First-principles data

[r²SCAN] KTP-type KGa(PO4)F: electron band mass = 0.50 mₑ
[r2SCAN+rVV10] YH2Br (P-3m1): electron band mass = 0.95 mₑ
[r²SCAN] TlOF (Pnma, orthorhombic): electron band mass = 0.32 mₑ
[r²SCAN] KNa2LiRh2O6 (C2/m, monoclinic): electron band mass = 5.40 mₑ
[r²SCAN] Ca2Si5N8 (P21, monoclinic): electron band mass = 0.92 mₑ
[r²SCAN] double perovskite Ba2HoTaO6: electron band mass = 0.65 mₑ
[r2SCAN+rVV10] Ba3OTe2 (Pnma, orthorhombic): electron band mass = 0.48 mₑ
[r2SCAN+rVV10] C7H18Br2N4OPdS (P-1, triclinic): electron band mass = 11.00 mₑ
[r²SCAN] LiNbO3-type MgSnO3: electron band mass = 0.33 mₑ
[r2SCAN+U] MnTi3V2(PO4)6 (R3, rhombohedral): electron band mass = 14.00 mₑ
[r²SCAN] CaCu3Pt4O12 (Im-3): electron band mass = 1.30 mₑ
[r²SCAN] Ra(OH)Cl (Pnma, orthorhombic): electron band mass = 0.34 mₑ
[r2SCAN+rVV10] Rb2TcBr4F2 (C2/m): electron band mass = 22.00 mₑ
[r2SCAN+U+rVV10] SrMnCl5 (C2/c, monoclinic): electron band mass = 23.00 mₑ
[r²SCAN] Ca3Rh2Ge3O12 garnet: electron band mass = 6.50 mₑ
[r2SCAN+rVV10] C14H10ClNO3S (P-1): electron band mass = 11.00 mₑ